Computed values

At the SevenNet-0 (machine-learned potential) level, Ag5InAsO6 in P312 shows a volume of 13.9 Å³/atom.
According to LAK, InB5As2Sb4 in P3m1 has a density of states within about 0.4 eV of the Fermi level of 0.080 states/eV per atom.